Computed values

* tetragonal ordered Hg₀.₇₅Zn₀.₂₅Te (I4̄2m, #121): r²SCAN+rVV10 shear modulus 16 GPa, Young's modulus 42 GPa
* cubic Hg₄PoTe₃ (P4̄3m, #215): r²SCAN+rVV10 shear modulus 11 GPa, Young's modulus 29 GPa
* Fe6PdCuAl8 (P4/mmm): r²SCAN shear modulus 77 GPa, Young's modulus 195 GPa
* Cr2Mn2Ir3Pt (P-4m2): r²SCAN shear modulus 136 GPa, Young's modulus 333 GPa
* wurtzite ZnTe: r²SCAN+rVV10 shear modulus 25 GPa, Young's modulus 64 GPa [experimental value: ZnTe (F-43m): shear modulus 23 GPa (polycrystal, 298 K), Young's modulus 61 GPa (literature aggregate value)]
* rock-salt ZrN (Fm-3m): r²SCAN shear modulus 157 GPa, Young's modulus 392 GPa [experimental value: shear modulus 153 GPa (rock salt, average shear modulus), Young's modulus 510 GPa (fcc)]
* monoclinic K₄Fe₃AlO₈ (Cc, #9): r²SCAN+U shear modulus 30 GPa, Young's modulus 77 GPa
* tetragonal KLiMn₅Cu₂As₅ (P4̄m2, #115): r²SCAN shear modulus 25 GPa, Young's modulus 63 GPa
* orthorhombic Co₄MnO₅ (Imm2, #44): r²SCAN+U shear modulus 34 GPa, Young's modulus 94 GPa
* monoclinic MnFeO(PO₄) (C2/c, #15): r²SCAN+U shear modulus 71 GPa, Young's modulus 184 GPa
* rhombohedral NiTh₅N₄ (R3m, #160): r²SCAN shear modulus 45 GPa, Young's modulus 123 GPa
* orthorhombic K₂Na₂VMo₃O₁₂ (Fmmm, #69): r²SCAN shear modulus 122 GPa, Young's modulus 305 GPa
* CuOsO3 (C2/m): r²SCAN+U shear modulus 15 GPa, Young's modulus 44 GPa
* cubic Mn₄C (Pm3̄m, #221): r²SCAN shear modulus 94 GPa, Young's modulus 216 GPa
* hexagonal TcOsB₄ (P6̄m2, #187): r²SCAN shear modulus 259 GPa, Young's modulus 619 GPa
* Lu2MoFe3 (P63/mmc): r²SCAN shear modulus 33 GPa, Young's modulus 90 GPa
* Hf4NbC4 (I4/m): r²SCAN shear modulus 142 GPa, Young's modulus 348 GPa
* tetragonal MnSnO₄ (I4₁md, #109): r²SCAN+U shear modulus 102 GPa, Young's modulus 265 GPa
* trigonal Lu₁₂Mo₄Fe₁₈CoAl (P3̄m1, #164): r²SCAN shear modulus 55 GPa, Young's modulus 142 GPa
* rhombohedral Ba₇Gd₆NiTe₁₂ (R3̄, #148): r²SCAN shear modulus 18 GPa, Young's modulus 45 GPa
* tetragonal AgHg₂FeTe₄ (I4̄2m, #121): r²SCAN+rVV10 shear modulus 12 GPa, Young's modulus 33 GPa
* monoclinic TeS₄O₁₄ (P2₁/c, #14): r²SCAN+D4 shear modulus 14 GPa, Young's modulus 34 GPa
* tetragonal Co₂Pd₃Zn₄ (P4/nmm, #129): r²SCAN shear modulus 58 GPa, Young's modulus 155 GPa
* hexagonal Co₂ZnSi (P6̄m2, #187): r²SCAN shear modulus 85 GPa, Young's modulus 219 GPa